Computed values

According to ωB97M-V//ωB97X-D3(BJ), Ir(C2H4)(CO)⁺ → CO⁺ + Ir(C2H4) (gas phase) (remark: not checked against measurements) has a dissociation energy D_0 of 8.71 eV. At the ωB97M-V//ωB97X-D3(BJ) level, the gas-phase dissociation Si(nPr)(OMe)⁺ → Si(nPr) + OCH3⁺ (rearranged) (remark: not checked against measurements) shows a dissociation energy D_0 of 4.23 eV. According to ωB97M-V//ωB97X-D3(BJ), the gas-phase dissociation MnMe(CO)2⁺ → MnMe(CO)⁺ + CO (remark: not checked against measurements) has a dissociation energy D_0 of 0.63 eV. At the ωB97M-V//ωB97X-D3(BJ) level, the gas-phase dissociation Cu(OH)⁺ → Cu + OH⁺ (remark: not checked against measurements) shows a dissociation energy D_0 of 6.91 eV. At the ωB97M-V//ωB97X-D3(BJ) level, the gas-phase dissociation GaMe(OMe)2⁻ → Ga(OMe)2⁻ + CH3 (remark: not checked against measurements) shows a dissociation energy D_0 of 1.28 eV. At the ωB97M-V//ωB97X-D3(BJ) level, the gas-phase dissociation MnMe(CO)⁻ → Mn(CO) + CH3⁻ (remark: not checked against measurements; spin-contaminated; a ligand is only loosely held, with no true bond) shows a dissociation energy D_0 of 2.65 eV. According to ωB97M-V//ωB97X-D3(BJ), the gas-phase dissociation SiEtCl3⁻ → SiCl3 + C2H5⁻ (remark: not checked against measurements) has a dissociation energy D_0 of 4.42 eV. According to ωB97M-V//ωB97X-D3(BJ), the gas-phase dissociation AuCl(PMe3)⁺ → AuCl + PMe3⁺ (remark: not checked against measurements) has a dissociation energy D_0 of 1.88 eV.